Simulation summary

orthorhombic Mn2MgPbF8 (No. 65); r²SCAN+U; manganese electric field gradient (Vzz): 3.56 ×10²¹ V/m²; ηQ(Mn): 0.63; Mn NQCC (absolute value): 28.4 MHz; frequency of the uppermost Mn NQR line: 7.98 MHz
L10 CdPd; r2SCAN (remark: metallic, and in good metals electrons carry most of the heat); electron thermal conductivity ke at 300 K (WF law): 220 W/(m K); B/G ratio: 2.77; longitudinal sound velocity vL: 4.21 km/s; shear wave velocity: 2.08 km/s; mean acoustic wave velocity: 2.33 km/s; ΘD: 271 K; κL,min: 0.71 W/(m K)